Computed values

Formula & Space group & Case & Theory & Remark & Result \\
\hline
YAgOSe & R-3m & (11-20) surface, 7.9 Å film & r²SCAN & - & surface energy 0.57 J/m2 \\
TiPt3S3Se5 & Cm, monoclinic & Te at the Se position (TeSe) (site 5 of 5), substituted fraction x = 1/10 & r²SCAN+D3(BJ) & - & lattice constant a 23.22 Å; lattice constant b 3.622 Å; lattice constant c 6.166 Å; mean distance from the doped site to its 3 nearest neighbours 2.635 Å; change in volume per atom 1.669 % \\
AgSeO3 & - & sheet & HSE06 & - & work function 6.10 eV \\
half-Heusler TmPtSb & - & - & HSE12s & - & density of states within about 0.2 eV of the Fermi level 2.772 states/eV per atom; spin polarisation near the Fermi level -99.39 %; largest spin moment on one atom 1.993 μB \\
D022 NbPd3 & - & Re at the Pd position (RePd) (site 1 of 2), substituted fraction x = 1/27 & optPBE-vdW & doubtful: it includes the strain energy of another functional's geometry & substitution energy 1.21 eV \\
Pd6Cu2B & Fm-3m, cubic & Ag at the Pd position (AgPd), substituted fraction x = 1/24 & vdW-DF3-opt1 & doubtful & density of states within about 0.4 eV of the Fermi level 0.576 states/eV per atom \\
Sr3Pd2Ge4 & - & slab model of the (110) surface, thickness ≈ 8 Å, indices referred to the ordered cell, Cu substituted for the outermost Pd & PBEsol & - & density of states within about 0.2 eV of the Fermi level 0.578 states/eV per atom \\
TiSi4C5 & I-4, tetragonal & neutral Ti vacancy (VTi), 40-atom supercell & r²SCAN+D3(BJ) & - & net spin moment of the cell 4 μB; largest spin moment on one atom 0.502 μB \\
FePtCu2 & P4mm, tetragonal & (110) face, 9.5 Å thin film & PBEsol & - & net magnetic moment 0.79 μB/atom \\
ordered Ba0.5Sr0.5 & P-3m1, trigonal & (10-10) face, 14.7 Å thin film & MS0 & doubtful: it includes the strain energy of another functional's geometry & surface energy 0.34 J/m2 \\
Sn3SiGe4 & Cm & neutral Sn vacancy (site 1 of 6), 48-atom cell, from the pure elements & r²SCAN+SOC & doubtful: it includes the strain energy of another functional's geometry & formation energy 2.08 eV \\
Co5Pt6Cu & - & slab model of the (010) surface, ~11 Å thick ({110} of the parent tetragonal lattice), outermost Co replaced by Ni & HISS & doubtful: the cells may be in different spin or electronic states, so their differences needn't come from the stated change & largest spin moment on one atom 2.509 μB \\
VGaO2 & R-3m, rhombohedral & (11-20) face, 4.1 Å thin film & HSE06 & - & work function 3.57 eV \\
Ba2Sc2O5 & C2/c, monoclinic & H at the O position (HO) (site 2 of 4), substituted fraction x = 1/20 & r²SCAN & doubtful: two programs disagree under PBEsol & net spin moment of the cell 1 μB \\
alpha-V2O5 & Pmmn, orthorhombic & Mn at the vanadium position (Mn(V)), x_Mn = 12.5% & r²SCAN+rVV10 & - & net spin moment of the cell 2 μB; largest spin moment on one atom 1.655 μB \\
LaPTe & - & slab model of the (010) surface, approximately 8 Å thick, indexed in the unit cell of the ordered structure & HSE06 & - & electron affinity 4.16 eV \\
Ti5NbC2N4 & P3m1, trigonal & neutral C vacancy (VC) (site 2 of 2), supercell size: 48 atoms, reference: pure elements & HSE06 & doubtful: it includes the strain energy of another functional's geometry & formation energy 1.19 eV \\
IrCo2Pt & R-3m & (11-20) surface, 13.2 Å film & r²SCAN & - & work function 4.70 eV \\
Pt2NiCu3 & - & (001) film, about 11 Å thick (on the ordered crystal's own axes), with Fe for the outermost Cu & HSE06 & - & theoretical band gap 0.00 eV \\
Zr5ZnSn3 & P6_3/mcm, hexagonal & Ga at the Zn position (GaZn), substituted fraction x = 1/4 & PBEsol & - & density of states within about 0.4 eV of the Fermi level 0.676 states/eV per atom \\
V & Im-3m & Co substituting for V, 12.5% Co & revTPSS & - & density of states within about 0.4 eV of the Fermi level 1.299 states/eV per atom \\
KCd2F5 & Immm, orthorhombic & neutral Cd vacancy (VCd), supercell size: 32 atoms, reference: pure elements & r²SCAN+rVV10 & - & formation energy 8.63 eV \\
RuCo3Ge3Si & R3, rhombohedral & neutral Ge-on-Ru antisite defect (GeRu), supercell size: 32 atoms, reference: pure elements & LDA & doubtful: it includes the strain energy of another functional's geometry & formation energy 2.90 eV \\
Sc2AlN3 & P21/m & - & PET-MAD-S 1.6 (machine-learned potential) & - & shear modulus (Hill average) 162.8 GPa; Young's modulus (Hill average) 388.2 GPa; Poisson's ratio (Hill average) 0.193; longitudinal speed of sound in a polycrystal 10.00 km/s; transverse speed of sound in a polycrystal 6.171 km/s; elastic Debye temperature 931.8 K \\
Hf2PdAu3 & P4mm, tetragonal & (110) face, 4.9 Å thin film & r²SCAN & - & surface energy 1.41 J/m2 \\
Hf3PTe3 & P2_1/m, monoclinic & Se at the Te position (SeTe) (4-fold site), substituted fraction x = 1/12 & PBEsol & - & substitution energy -0.69 eV \\
V2WFe4Ga & Pmmm, orthorhombic & - & PBEsol & - & formation energy -0.14 eV/atom \\
KBaHgSb & F-43m & (110) surface, 5.8 Å film & HSE06 & - & theoretical smallest direct gap 1.549 eV \\
La2Ir5B4 & Fmmm & Ag substituting for Ir (site 2 of 3), 1 in 15 & PBEsol & - & density of states within about 0.4 eV of the Fermi level 0.359 states/eV per atom \\
Pd3Au3Ag & P63/m & - & PBEsol & - & elastic constant C33 273.8 GPa; elastic constant C44 34.06 GPa; Poisson's ratio (Hill average) 0.379; longitudinal speed of sound in a polycrystal 3.958 km/s; transverse speed of sound in a polycrystal 1.749 km/s; elastic Debye temperature 233.7 K \\
Ba3CaTe4 & P2/c & - & SCAN & doubtful: it includes the strain energy of another functional's geometry & formation energy -1.96 eV/atom \\
Ga2Al3N5 & I4/mmm & (001) surface, 10.3 Å film & PBEsol & - & electron affinity 2.46 eV \\